Calculated properties

oxygen difluoride [I4₁/amd]
functional: rVV10
lowest zone-center optical phonon frequency (negative if imaginary): 20.29 cm⁻¹

TiAlB4 [P6/mmm], 1 + 1 superlattice
functional: PBEsol+DMFT
maximum long-time d-shell magnetic moment in the paramagnetic phase: 0.142 μB
highest instantaneous on-site magnetic moment of the d electrons: 1.564 μB
quasi-particle mass in units of the bare band mass: 1.141